Calculated properties

Task: estimate the transition-state theory on optB88-vdW//r²SCAN+rVV10 result for H2 adsorbed on amorphous Al2O3 with 7.2 OH per nm², carrying the product of O-H* + MoCp2H2 → O-MoH2(C5H5)* + CpH (1.11 nm² cell, gas at 10 Pa) (remark: not checked against measurements; one patch of a glass that a learned potential made; the slab has a lower form).
Answer: lg θeq for molecular adsorption at 250 °C, with no reactions considered -7.2

Q: What does transition-state theory on optB88-vdW//r²SCAN+rVV10 give for dimethylbis(methylcyclopentadienyl)hafnium adsorbed on a full inhibitor layer of butanethiol (bound by BuSH → C4H9S* + ½ H2; 5.7 per nm²) on Ru(0001) (clean surface) (in-plane cell area 1.57 nm²) (remark: not checked against measurements; with estimated vibrations)?
A: The log10 of the rate coefficient for molecular desorption in s⁻¹ at 150 °C is 10.2, the log10 of the rate coefficient for molecular desorption in s⁻¹ at 250 °C is 11.8 and the log10 of the rate coefficient for molecular desorption in s⁻¹ at 350 °C is 12.8.

Task: estimate the transition-state theory on r²SCAN+rVV10 result for (benzene)(1,3-cyclohexadiene)ruthenium adsorbed on TiN(111), with a full layer of O in the places of the next N, and H on one O in three (0.93 nm² cell) (remark: not checked against measurements).
Answer: Arrhenius activation energy for molecular desorption (250 °C) 0.84 eV, lg(A/s⁻¹) for desorption of the undissociated molecule, T = 250 °C 17.5, log10 of the rate coefficient for molecular desorption in s⁻¹ at 150 °C 7.5, log10 of the rate coefficient for molecular desorption in s⁻¹ at 250 °C 9.4, log10 of the rate coefficient for molecular desorption in s⁻¹ at 350 °C 10.7 and log10 of the rate coefficient for molecular desorption in s⁻¹ at 450 °C 11.6

Task: estimate the HSE06-D3(BJ)//r²SCAN+rVV10 result for the reaction C6H6N* + H2 → aniline + H* at a full inhibitor layer of aniline (bound by aniline + OH* → C6H6N* + H2O; 2.7 per nm²) on a-MoO₃ with 4.1 OH/nm² (Mo native oxide model) (in-plane cell area 1.46 nm²) (remark: r2SCAN+rVV10 missed its lab check on layers' densities and losses; a structure isn't fully relaxed; one patch of a glass that a learned potential made).
Answer: reaction energy including product desorption, relative to the separated reactants 1.04 eV and desorption energy of the gaseous by-product 0.67 eV

Q: What does transition-state theory on ωB97M-V//r²SCAN+rVV10 give for the reaction Ru(dmpd)* + H2 → RuH(dmpd)* + H* (with that H on an atom that held the fragment) on hydroxylated monoclinic ZrO2(-111), with 4.5 bridging OH per nm², carrying the product of O-H* + Ru(dmpd)2 → O-Ru(dmpd)* + Hdmpd (A = 1.33 nm², P = 10 Pa) (remark: not checked against measurements; includes a rearrangement of the surface; the precursor's own reaction is doubtful)?
A: The activation energy for reaction out of the adsorbed state from the Arrhenius equation at 250 °C is 0.82 eV, the common logarithm of the forward reaction rate coefficient (per second, from the adsorbed state) at 250 °C is 5.9 and the log10 of the gross forward rate per site in s⁻¹ at 250 °C, not corrected for the reverse reaction is -0.9.

Q: What does optB88-vdW//r²SCAN+rVV10 give for the reaction O-H* + HfCl4 → O-HfCl3* + HCl at a full inhibitor layer of 1,3-dimethylimidazol-2-ylidene (bound by IMe + H* → C5H9N2*; 0.8 per nm²) on a-HfO₂ with a surface OH coverage of 6.7 per nm² (in-plane cell area 1.19 nm²) (remark: not checked against measurements; from a constrained structure, not a true saddle; one patch of a glass that a learned potential made; the products lie above the transition state)?
A: The ΔE‡ relative to the separated reactants is -1.68 eV and the ETS(inhibited) − ETS(uninhibited), each at its best site is -0.19 eV.

Q: What does transition-state theory on HSE06-D3(BJ)//r²SCAN+rVV10 give for the reaction O-H* + Ru(tmm)(CO)3 → O-Ru(CO)3(tmm·H)* (Ru(tmm)(CO)3 = tricarbonyl(trimethylenemethane)ruthenium) on hydroxylated rutile SnO2(110), with 4.7 terminal OH and 4.7 bridging OH per nm² (1.29 nm² cell, gas at 10 Pa) (remark: r2SCAN+rVV10 missed its lab check on sticking probabilities; a lower path may exist; other bonds change too; sensitive to the slab's thickness)?
A: The activation energy for reaction out of the adsorbed state from the Arrhenius equation at 250 °C is 1.15 eV, the common logarithm of the forward reaction rate coefficient (per second, from the adsorbed state) at 250 °C is 1.1, the log10(k_−1/s⁻¹) for the reverse step at 250 °C is 4.9 and the log10 of the gross forward rate per site in s⁻¹ at 250 °C, not corrected for the reverse reaction is -6.9.

Task: estimate the transition-state theory on r²SCAN+rVV10 result for the reaction Ru(tmm)(CO)3 → Ru(tmm)(CO)2* + CO* (Ru(tmm)(CO)3 = tricarbonyl(trimethylenemethane)ruthenium) at a full inhibitor layer of HCOOH (bound by HCOOH → CHO2* + ½ H2; 6.7 per nm²) on Cu(111) (clean surface) (A = 1.48 nm², P = 10 Pa) (remark: not checked against measurements; a lower path may exist; from a constrained structure, not a true saddle; the inhibitors move aside, over an unknown barrier; the product can fall back, so it assumes a further step that takes 1 s; with estimated vibrations).
Answer: log10 of the net turnover frequency in s⁻¹ at 150 °C, neglecting competing reactions -21.1, log10 of the net turnover frequency in s⁻¹ at 250 °C, neglecting competing reactions -19.6 and log10 of the net turnover frequency in s⁻¹ at 350 °C, neglecting competing reactions -18.5

Task: estimate the optB88-vdW//r²SCAN+rVV10 result for the reaction O-[C10H23Si]* + Hf(NMe2)4 → O-Hf(NMe2)3* + [C10H23Si]NMe2 (Hf(NMe2)4 = tetrakis(dimethylamido)hafnium) at a full inhibitor layer of (dimethylamino)dimethyl(octyl)silane (bound by SiMe2(nOct)(NMe2) + H* → SiC10H23* + C2H7N; 2.8 per nm²) on a-SiO₂ with a surface OH coverage of 4.1 per nm² (in-plane cell area 1.45 nm²) (remark: not checked against measurements; one patch of a glass that a learned potential made; the slab has a lower form).
Answer: ΔE‡ relative to the separated reactants 1.68 eV, reaction barrier from the adsorbed state 3.00 eV, reaction energy from the separated reactants to the adsorbed products 0.89 eV and reaction energy including product desorption, relative to the separated reactants 0.89 eV

Q: What does transition-state theory on ωB97M-V//r²SCAN+rVV10 give for TiCl4 adsorbed on a full inhibitor layer of acetylacetone (enol) (bound by Hacac + OH* → C5H7O2* + H2O; 2.0 per nm²), less one molecule per cell, on amorphous TiO2 with 4.1 OH per nm² (1.46 nm² cell) (remark: not checked against measurements; a better pose may have been missed; one patch of a glass that a learned potential made; with estimated vibrations)?
A: The Arrhenius activation energy for molecular desorption (250 °C) is 1.01 eV, the log10 of the rate coefficient for molecular desorption in s⁻¹ at 150 °C is 5.3, the log10 of the rate coefficient for molecular desorption in s⁻¹ at 250 °C is 7.6 and the log10 of the rate coefficient for molecular desorption in s⁻¹ at 350 °C is 9.1.

Q: What does r²SCAN+rVV10 give for H2 adsorbed on wurtzite CoO(0001) with 5.7 bridging OH per nm² (a model of cobalt's native oxide), carrying the product of RuCp2 → C10H9Ru* + H* (by C-H scission, and then H2O leaves to the gas, taking the surface's OH with it) (in-plane cell area 1.40 nm²) (remark: the precursor's own reaction is doubtful)?
A: The d(H_ads–Co_surf), shortest is 2.95 angstrom and the Bader charge of the adsorbate is -0.01 e.

Q: What does optB88-vdW//r²SCAN+rVV10 give for B2H6 adsorbed on Ge(100)-(2×1), with one H on each dimer atom (1.28 nm² cell) (remark: not checked against measurements)?
A: The adsorption energy for molecular (undissociated) adsorption, negative if favourable is -0.27 eV.

Q: What does ωB97M-V//r²SCAN+rVV10 give for the reaction Mo(MeCp)(CO)2(NO) → Mo(CO)2(NO)* + MeCp* (Mo(MeCp)(CO)2(NO) = dicarbonyl(methylcyclopentadienyl)(nitrosyl)molybdenum) on a-Ta₂O₅ with a surface OH coverage of 4.7 per nm² (in-plane cell area 1.27 nm²) (remark: r2SCAN+rVV10 missed its lab check on barriers; one patch of a glass that a learned potential made; the saddle may be that of another motion; the slab has a lower form)?
A: The reaction barrier from the adsorbed state is 2.24 eV and the ΔE‡ relative to the separated reactants is 0.76 eV.

Q: What does rev-vdW-DF2//r²SCAN+rVV10 give for the reaction [C4H9S]* + InCp → C5H5* + [C4H9S]In (InCp = (cyclopentadienyl)indium) at a full inhibitor layer of butanethiol (bound by BuSH → C4H9S* + ½ H2; 5.9 per nm²), less one molecule per cell, on bare Mo(110) (1.54 nm² cell) (remark: not checked against measurements; from a constrained structure, not a true saddle)?
A: The ΔE‡ relative to the separated reactants is 0.28 eV and the reaction barrier from the adsorbed state is 0.60 eV.

Task: estimate the r²SCAN+rVV10 result for the reaction Hf(NMe2)4 → Hf(NMe2)3* + NMe2* (Hf(NMe2)4 = tetrakis(dimethylamido)hafnium) at a full inhibitor layer of acetic acid (bound by AcOH → C2H3O2* + ½ H2; 5.2 per nm²), less one molecule per cell, on bare cubic TaN(100), distorted (in-plane cell area 1.54 nm²) (remark: not checked against measurements; an unconfirmed saddle; the ideal slab's distortion is peculiar to this cell).
Answer: ETS(inhibited) − ETS(uninhibited), each at its best site 4.53 eV

Task: estimate the optB88-vdW//r²SCAN+rVV10 result for the reaction MoO2Cl2 → MoO2Cl* + Cl* at a full inhibitor layer of (dimethylamino)trimethylsilane (bound by SiMe3(NMe2) → SiC3H9* + C2H6N*; 1.2 per nm²) on W(110), with half a layer of O in threefold hollows (2×1) (1.70 nm² cell) (remark: not checked against measurements).
Answer: reaction energy from the separated reactants to the adsorbed products -2.00 eV

Task: estimate the transition-state theory on r²SCAN+rVV10 result for the reaction O-H* + Ru(EtCp)2 → O-Ru(EtCp)* + EtCpH (Ru(EtCp)2 = bis(ethylcyclopentadienyl)ruthenium) at a full inhibitor layer of bis(dimethylamino)dimethylsilane (bound by SiMe2(NMe2)2 + H* → SiC4H12N* + C2H7N; 1.9 per nm²), less one molecule per cell, on OH-terminated disordered RuO₂ layer on Ru(0001) at 3.8 OH/nm², modelling native ruthenium oxide (A = 1.57 nm², P = 10 Pa) (remark: not checked against measurements; its electronic state is in doubt; one patch of a glass that a learned potential made; with estimated vibrations).
Answer: activation energy for reaction out of the adsorbed state from the Arrhenius equation at 250 °C 1.38 eV, log10(A / s⁻¹) for the reaction from the adsorbed state at 250 °C 12.6 and common logarithm of the forward reaction rate coefficient (per second, from the adsorbed state) at 250 °C -0.7

Q: What does optB88-vdW//r²SCAN+rVV10 give for the reaction O-H* + HfCl4 → O-HfCl3* + HCl at a full inhibitor layer of trimethoxy(propyl)silane (bound by Si(nPr)(OMe)3 + H* → SiC5H13O2* + CH4O; 2.0 per nm²) on amorphous WO₃ slab with a surface OH density of 4.1 per nm², modeling the native oxide on tungsten (in-plane cell area 1.46 nm²) (remark: not checked against measurements; one patch of a glass that a learned potential made)?
A: The reaction energy from the separated reactants to the adsorbed products is -0.48 eV and the reaction energy including product desorption, relative to the separated reactants is -0.17 eV.

Task: estimate the transition-state theory on HSE06-D3(BJ)//r²SCAN+rVV10 (no better than guessing on published processes) result for the initial uptake of dimethylbis(methylcyclopentadienyl)hafnium with no inhibitor on native molybdenum oxide, modeled as amorphous MoO₃ with 4.1 OH groups per nm², compared with amorphous SiO₂ with 4.1 OH groups per nm² (P_prec = 10 Pa) (remark: r2SCAN+rVV10 missed its lab check on sticking probabilities; first steps on ideal surfaces, not a film's selectivity; one patch of a glass that a learned potential made; the slab has a lower form; this approach missed its lab check on selectivity; uptake on oxidised Mo is rough).
Answer: base-10 logarithm of the oxidized-Mo-to-SiO₂ uptake rate ratio at 150 °C -1.1, base-10 logarithm of the oxidized-Mo-to-SiO₂ uptake rate ratio at 250 °C -1.0 and base-10 logarithm of the oxidized-Mo-to-SiO₂ uptake rate ratio at 350 °C -0.8

Q: What does r²SCAN+rVV10 give for the reaction Si-H* + Hf(NEtMe)4 → Si-NEtMe* + HfH(NEtMe)3 (Hf(NEtMe)4 = tetrakis(ethylmethylamido)hafnium) on 4H-SiC(0001), with one H on each top Si atom (1.56 nm² cell) (remark: on the hexagonally stacked one of this polytype's two terraces)?
A: The dTS(Si–N) of the bond formed in the reaction is 2.13 angstrom, the dTS(Hf–H) of the bond formed in the reaction is 2.40 angstrom, the dTS(Si–H) of the bond cleaved in the reaction is 1.63 angstrom and the lower limit of the transition-state imaginary frequency is 31 1/cm.

Task: estimate the transition-state theory on r²SCAN+rVV10 result for methoxo(methyl)bis(methylcyclopentadienyl)hafnium adsorbed on bare TiSi₂(001) in the C54 phase (A = 1.57 nm², P = 10 Pa) (remark: not checked against measurements; a lower, reacted state exists; the slab has a lower form).
Answer: lg θeq for molecular adsorption at 250 °C, with no reactions considered -0.9

Task: estimate the r²SCAN+rVV10 result for the reaction Co(C5H5)(CO)* + H2 → CoH(CO)* + CpH on amorphous Si3N4 with 4.3 NH2 and 4.3 NH per nm², carrying the product of CoCp(CO)2 → Co(C5H5)(CO)* + CO (1.16 nm² cell) (remark: not checked against measurements; a spin crossing wasn't calculated; its edge-sharing tetrahedra may be unusually reactive; one patch of a glass that a learned potential made; the precursor's own reaction is doubtful; the reference surface relaxed to a lower form; the slab has a lower form).
Answer: ΔE‡ relative to the separated reactants 1.18 eV

Task: estimate the transition-state theory on HSE06-D3(BJ)//r²SCAN+rVV10 result for the reaction O-H* + RuCp2 → O-Ru(C5H5)* + CpH (RuCp2 = bis(cyclopentadienyl)ruthenium) on a-Si₂N₂O with mixed termination (1.7 NH₂ + 3.4 OH + 3.4 NH per nm²) (A = 1.18 nm², P = 10 Pa) (remark: r2SCAN+rVV10 missed its lab check on sticking probabilities; its edge-sharing tetrahedra may be unusually reactive; one patch of a glass that a learned potential made; the slab has a lower form).
Answer: activation energy for reaction out of the adsorbed state from the Arrhenius equation at 250 °C 2.39 eV, common logarithm of the forward reaction rate coefficient (per second, from the adsorbed state) at 250 °C -10.6, log10(k_−1/s⁻¹) for the reverse step at 250 °C 6.2 and log10 of the gross forward rate per site in s⁻¹ at 250 °C, not corrected for the reverse reaction -15.9

Task: estimate the r²SCAN+rVV10 result for the reaction Mo(CO)2(NO)* + H2 → Mo(CO)(NO)(H2)* + CO on Cu2O(100) with 5.6 bridging OH per nm² (a model of copper's native oxide), carrying the product of O-H* + Mo(MeCp)(CO)2(NO) → O-Mo(CO)2(NO)* + MeCpH (in-plane cell area 1.43 nm²) (remark: not checked against measurements; a higher saddle may lie on the way; the reference surface relaxed to a lower form; the surface rearranged as it relaxed).
Answer: ΔE‡ relative to the separated reactants 1.29 eV